InGaAlN3 [Imm2] / PBEsol / average volume per atom: 12.3 Å^3/atom
Co4SO7 [I-4m2] / PBE+U / maximum spin magnetic moment on a single atom: 2.480 μB
LaScTa2S8 [Cm] / PBEsol / average volume per atom: 22.7 Å^3/atom
YLuO<sub>3</sub> [#156], uniaxial [0001] strain of +0.8% / AM05 / average volume per atom: 12.8 Å^3/atom
L12 CoNi<sub>3</sub> [#221] / LDA / net magnetization: 0.89 μB/atom; vs experiment: Co0.25Ni0.75 (alloy, Fm-3m): saturation moment per atom 0.89 μB
ordered CdS<sub>0.5</sub>Te<sub>0.25</sub>Se<sub>0.25</sub> [#99] / rVV10 / formation energy from the elements: -0.47 eV/atom
ordered AlAs<sub>0.5</sub>Sb<sub>0.5</sub> [#8], biaxially strained by +1.6% in the (100) plane, cell otherwise fixed / PET-OMat-S (machine-learned potential) / E(ε) − E(0): 5.556 meV atom⁻¹ / half-trace of the in-plane stress tensor (compression negative): 2.023 GPa
Na3NiSb2 [Ibam] / PBE / net magnetization: 0.00 μB/atom
ordered Cd<sub>0.5</sub>Zn<sub>0.5</sub>S [#186], under biaxial strain of +1% in the (10-10) plane / Stillinger-Weber (force field) / E(ε) − E(0): 1.976 meV atom⁻¹ / half-trace of the in-plane stress tensor (compression negative): 1.404 GPa
ZrSiC<sub>2</sub> [#156] / PBE (remark: doubtful: it includes the strain energy of another functional's geometry) / formation energy from the elements: -0.06 eV/atom
AlBNAs [#160] / r2SCAN+rVV10 / lattice parameter along the a axis: 2.984 Å / lattice parameter c: 39.67 Å / calculated density: 4.127 g/cc / mean NN distance: 1.884 Å / smallest first-neighbour distance of aluminum: 1.830 Å / longest Al–X distance (X = first-shell neighbor): 1.927 Å
Al2PBi [R3m], -0.75% biaxial strain in the (11-20) plane / PET-OMat-S (machine-learned potential) / average volume per atom: 26.3 Å^3/atom